Simulation summary

r²SCAN with HSE06 band edges run on calcium indate in Fd-3m, oxygen interstitial (O_i) finished: (-/2-) level relative to the valence band maximum = 2.94 eV, (-/2-) level's depth below the conduction band minimum = 0.62 eV
r2SCAN run on Pd2BaSb2 in P4/nmm, (100) face, outermost layer Pd2BaSb2, subsurface Pd2BaSb2 finished: electron work function = 3.8 eV
r2SCAN run on Sr3BiO6 in P21/c, (10-1) surface, ending in O over O and O finished: Δz of surface O (positive away from the slab center) = -0.57 Å
HSE06 run on pyrite-type magnesium peroxide, vacancy on the oxygen sublattice (VO) finished: (0/-) level relative to the valence band maximum = 3.54 eV, (0/-) level's depth below the conduction band minimum = 2.82 eV, (-/2-) level relative to the valence band maximum = 4.22 eV, (-/2-) level's depth below the conduction band minimum = 2.13 eV
r2SCAN run on Zr3O3N2 in Cm finished: theoretical min. direct gap = 3.32 eV
r²SCAN with HSE06 band edges run on gallium iodate in P63, lithium in an interstitial position (Li_i) (remark: further charges may be stable) finished: unpaired-electron count n_unp at a net charge of +1 = 0.00, unpaired-electron count n_unp at a net charge of 0 = 1
r2SCAN run on PtCaSi in P213, (110) face, outermost layer 2 Ca, subsurface PtCaSi finished: electron work function = 2.8 eV
r2SCAN run on B0.933Ga0.067P in P63mc, random alloy finished: V/N = 12 Å3/atom
r²SCAN with HSE06 band edges run on scandium(III) selenide in C2/m, dysprosium-for-scandium substitution (DySc), Wyckoff position 2d (0, 0.5, 0.5), growth conditions most favorable for the defect finished: formation energy at the VBM for charge state 0 = 0.06 eV
r²SCAN with HSE06 band edges run on CdMgO2 in R3m, cadmium interstitial (Cd_i) (remark: further charges may be stable) finished: unpaired-electron count n_unp at a net charge of +2 = 0.00, unpaired-electron count n_unp at a net charge of +1 = 1
r²SCAN+rVV10 run on ZnAu2Ba6 in Fmmm finished: distance between the nearest barium and gold atoms = 3.37 Å, distance between the nearest barium and zinc atoms = 3.43 Å
RPA+ on HSE06's orbitals run on rocksalt rubidium iodide, rubidium vacancy diffusion, singly negative finished: migration barrier for the shortest hop (5.23 Å) = 0.63 eV